Within r2SCAN+rVV10, an m-ZrO₂ (110) slab in vacuum (P21/c, 8 cation layers) (zero adsorbate coverage) (remark: not checked against measurements) is found to have an effective coordination number in cation layer 1 (counted from the surface, mean of both faces) of 5.3, an effective coordination number in cation layer 2 (counted from the surface, mean of both faces) of 6.5, an effective coordination number in cation layer 3 (counted from the surface, mean of both faces) of 6.7 and an effective coordination number in cation layer 4 (counted from the surface, mean of both faces) of 6.7.

an m-HfO₂ (100) slab in vacuum (P21/c, 6 cation layers) (each surface carrying 3 added H₂O per 27 Å²) was studied in r2SCAN+rVV10 (remark: not checked against measurements; some molecules are loosely bound and turn easily; sensitive to the arrangement of H), where its effective coordination number in cation layer 1 (counted from the face with the higher vacuum level) equals 6.8, its effective coordination number in cation layer 2 (counted from the face with the higher vacuum level) equals 6.8, its effective coordination number in cation layer 3 (counted from the face with the higher vacuum level) equals 6.8, its effective coordination number in cation layer 4 (counted from the face with the higher vacuum level) equals 6.8, its effective coordination number in cation layer 5 (counted from the face with the higher vacuum level) equals 6.8 and its effective coordination number in cation layer 6 (counted from the face with the higher vacuum level) equals 6.8.